Calculated properties

1. Si(100)-(2×1), with one H on each dimer atom, reaction RuCpEt(CO)2 → Ru(C5H5)(CO)2* + Et* (opening one of the surface's Si-Si bonds; RuCpEt(CO)2 = dicarbonyl(cyclopentadienyl)(ethyl)ruthenium), 1.18 nm² cell: r2SCAN+rVV10 Ru–Si separation at the saddle point for the bond that forms 4.14 angstrom, C–Si separation at the saddle point for the bond that forms 2.01 angstrom, Ru–C separation at the saddle point for the bond that breaks 2.65 angstrom, transition-state distance of the cleaved Si-Si bond 3.04 angstrom, lower limit on the imaginary-mode wavenumber at the TS 91 cm-1